Computed values

Compound; Case; Functional; Remark; Stretched Ru-C bond length in the TS geometry (bond breaking) [angstrom]; net Bader charge of the adsorbate at the transition state [e]; Zero-point energy contribution to the forward activation barrier [eV]
decomposition of adsorbed RuCl2(CO)3 to adsorbed RuCl2(CO)2 and adsorbed CO on Ru(0001) with 3.9 preadsorbed Cl atoms per nm²; 1.02 nm² surface supercell; rev-vdW-DF2; "the saddle has no imaginary mode on a rigid slab; the layer rearranges into a higher form than its reference, and a lower one may exist"; 2.88; -1.15; -0.02